Within PBE, tetragonal SrPbTi2O6 (P4/mmm) (uniaxial strain ∥ [001]: -3%, transverse dimensions constant) is found to have an energy relative to the unstrained cell of 11.67 meV/atom and a uniaxial stress, positive in tension of -10.50 GPa. Within PET-OMAD-S+D3(BJ) (machine-learned potential), cubic perovskite barium titanate (+0.5% strain applied along the [110] axis) is found to have an energy relative to the unstrained cell of 0.285 meV/atom and a uniaxial stress, positive in tension of 1.477 GPa. Within SevenNet-0 (machine-learned potential), monoclinic ordered Ge0.3Si0.7 (Cm) ([001], [010] shear strain component = +1.5%) is found to have an energy relative to the unstrained cell of 0.521 meV/atom and a shear stress of 0.523 GPa. ScGaO3 (C2/m) (-2% uniaxial strain along [100]) was studied in PET-OMat-S+D3(BJ) (machine-learned potential), where its energy relative to the unstrained cell equals 2.206 meV/atom and its uniaxial stress, positive in tension equals -2.977 GPa. monoclinic Ba4GaTaO8 (C2/m) (+3.6% strain applied along the [100] axis) was studied in MACE-MPA-0 (machine-learned potential), where its energy relative to the unstrained cell equals 7.342 meV/atom and its uniaxial stress, positive in tension equals 3.775 GPa. monoclinic ordered Hf0.5Zr0.5O2 (P2_1) (biaxially strained by -1.6% in the (100) plane) was studied in PBE, where its energy relative to the unstrained cell equals 7.950 meV/atom and its mean in-plane stress, positive in tension equals -6.519 GPa. Within PET-OMat-S (machine-learned potential), monoclinic NiAl2 (C2/m) (biaxially strained by -0.75% in the (001) plane) is found to have an energy relative to the unstrained cell of 0.872 meV/atom and a mean in-plane stress, positive in tension of -1.407 GPa. trigonal Ge5Si (P3m1) (biaxially strained by +1% in the (0001) plane) was studied in Tersoff (force field), where its energy relative to the unstrained cell equals 2.555 meV/atom and its mean in-plane stress, positive in tension equals 1.824 GPa. Within CHGNet 0.3.0 (machine-learned potential), ZrSnSi2O8 (Immm) (-3% biaxial strain in the (001) plane) is found to have an energy relative to the unstrained cell of 40.61 meV/atom and a mean in-plane stress, positive in tension of -22.06 GPa. orthorhombic AuCuCd2Pb2 (F222) (+1.5% strain applied along the [001] axis) was studied in PET-OMAD-S (machine-learned potential), where its energy relative to the unstrained cell equals 0.539 meV/atom and its uniaxial stress, positive in tension equals 0.547 GPa. Within PET-OMAD-S+D3(BJ) (machine-learned potential), TiGe3O8 (C2/m) (-1% biaxial strain in the (010) plane) is found to have an energy relative to the unstrained cell of 2.231 meV/atom and a mean in-plane stress, positive in tension of -3.853 GPa. orthorhombic ordered Sn0.5Si0.5O2 (Cmmm) (biaxially strained by +1.2% in the (010) plane) was studied in RPBE, where its energy relative to the unstrained cell equals 5.693 meV/atom and its mean in-plane stress, positive in tension equals 7.004 GPa. WMoCuAl5 (P4/mmm) (+1.6% biaxial strain in the (001) plane, other dimensions held) was studied in PBE, where its energy relative to the unstrained cell equals 8.099 meV/atom. Within PBEsol, alpha-Si3N4 (P31c) (-1.5% biaxial strain in the (0001) plane) (remark: doubtful) is found to have an energy relative to the unstrained cell of 7.256 meV/atom. trigonal Ga3As2Sb (P3m1) ([11-20], [1-100] shear strain component = +2.25%) was studied in PBEsol, where its energy relative to the unstrained cell equals 1.266 meV/atom and its shear stress equals 0.818 GPa. SrHF (F-43m) (-1.5% biaxial strain in the (001) plane) was studied in AM05, where its energy relative to the unstrained cell equals 2.551 meV/atom and its mean in-plane stress, positive in tension equals -1.636 GPa. wurtzite BP (P63mc) (+1.5% uniaxial strain along [11-20]) was studied in PBE, where its energy relative to the unstrained cell equals 3.085 meV/atom and its uniaxial stress, positive in tension equals 5.671 GPa. Within PBE+D3, LiAgClBr (P4/mmm) (+1.2% biaxial strain in the (100) plane) is found to have an energy relative to the unstrained cell of 1.104 meV/atom and a mean in-plane stress, positive in tension of 0.688 GPa. Within EAM (force field), bcc tantalum (+2.4% strain applied along the [110] axis) is found to have an energy relative to the unstrained cell of 6.563 meV/atom and a uniaxial stress, positive in tension of 5.038 GPa. Within PBE+D3, defect chalcopyrite zinc indium telluride (biaxially strained by -0.8% in the (001) plane) is found to have an energy relative to the unstrained cell of 0.588 meV/atom and a mean in-plane stress, positive in tension of -0.357 GPa. Within Stillinger-Weber (force field), a sheet of WS2 (+0.5% uniaxial strain along a shortest lattice vector) is found to have an energy relative to the unstrained cell of 0.269 meV/atom and a uniaxial stress, positive in tension of 0.607 N/m. Within PET-OMat-S (machine-learned potential), trigonal CdZn5S5Se (P3m1) (biaxially strained by -1.6% in the (10-10) plane) is found to have an energy relative to the unstrained cell of 4.073 meV/atom and a mean in-plane stress, positive in tension of -1.883 GPa. alpha-quartz silica (biaxially strained by -1.5% in the (0001) plane) was studied in non-SCC DFTB (tight binding), where its energy relative to the unstrained cell equals 1.377 meV/atom and its mean in-plane stress, positive in tension equals -1.228 GPa. orthorhombic CoCuGeSi (Pmc2_1) (+1.2% strain applied along the [010] axis) was studied in PET-OMat-S (machine-learned potential), where its energy relative to the unstrained cell equals 0.549 meV/atom and its uniaxial stress, positive in tension equals 1.110 GPa.